First-principles data

VNbS₄, ultrathin sheet, +2% biaxial strain in its plane by SevenNet-0 (machine-learned potential) => ΔE vs. the undeformed cell 8.441 meV/atom, average in-plane stress σ2D (+ tensile, − compressive) 2.041 N/m